Calculated properties

Cd7Ge (P4/mmm) by MACE-MPA-0 (machine-learned potential) -> volume 22 Å³/atom
Al2SbAs (#115) by PET-MAD-S 1.6 (machine-learned potential) -> shear modulus (Hill average) 33.23 GPa, Young's modulus (Hill average) 83.65 GPa, elastic constant C11 107.3 GPa, elastic constant C12 22.75 GPa, elastic constant C13 42.82 GPa, elastic constant C33 88.90 GPa
MgGe2ZnO4 (#156) by SevenNet-l3i5 (machine-learned potential) -> volume 15 Å³/atom
tetragonal calcium titanium oxide, +1% biaxial strain in the (001) plane by PBE -> strain normal to the (001) plane -0.621 %
InBP2 (P-6m2) by rVV10 -> density 3.233 g/cm³, mean distance to the nearest neighbour 2.260 Å, lattice constant a 3.915 Å, lattice constant c 7.257 Å, mean distance from the In site to its 3 nearest neighbours 2.260 Å
InGaAl2O6 (R3) by PBEsol -> formation energy -2.4 eV/atom
MnO (manganese monoxide) (#166), -0.5% biaxial strain in the (0001) plane by r2SCAN -> magnetic moment 0.0 μB/atom
Li2TaPO6 (R3) by PBE -> volume 9 Å³/atom
Pb2SSe (#166), +1.5% uniaxial strain along [0001] by PBE -> mean transverse strain -0.491 %
CoZnO2 (#156), P3m1 order with 17% unlike pairs by PBE -> largest spin moment on one atom 2.442 μB
InAlBN3 (#156) by MACE-MPA-0 (machine-learned potential) -> lowest optical phonon at the zone centre (negative if imaginary) 21.81 cm⁻¹
Ag4CuAl5 (P-6m2), -1.5% uniaxial strain along [0001] by PBEsol -> volume 16 Å³/atom
LaBiAl2O6 (#44) by HSE06 -> calculated smallest direct gap 4.491 eV
Hf3Cr3C4 (#156) by LDA (remark: doubtful) -> magnetic moment 0.2 μB/atom
B2PN, sheet, +3% biaxial strain in its plane by PBEsol -> lowest optical phonon at the zone centre (negative if imaginary) 160.2 cm⁻¹
SnSi4Ge5 (#82), -0.8% uniaxial strain along [001] by r2SCAN -> hole mass (harmonic mean over directions) 0.172 m_e, energy relative to the unstrained cell 0.532 meV/atom, uniaxial stress, positive in tension -0.864 GPa